{"formula": "In3PAsSb", "sg": "P3m1", "xc": "PET-OMAD-S (machine-learned potential)", "Voigt–Reuss–Hill shear modulus [GPa]": 22.59, "E_Hill [GPa]": 59.13, "elastic stiffness coefficient c11 [GPa]": 84.98, "elastic stiffness coefficient c12 [GPa]": 35.48, "elastic stiffness coefficient c13 [GPa]": 31.80, "elastic stiffness coefficient c33 [GPa]": 96.10}
{"formula": "Ir2Cu", "sg": "I4/mcm", "xc": "MACE-MPA-0 (machine-learned potential)", "Voigt–Reuss–Hill shear modulus [GPa]": 52.81, "E_Hill [GPa]": 149.2, "elastic stiffness coefficient c11 [GPa]": 303.9, "elastic stiffness coefficient c12 [GPa]": 283.7, "elastic stiffness coefficient c13 [GPa]": 238.7, "elastic stiffness coefficient c33 [GPa]": 448.8}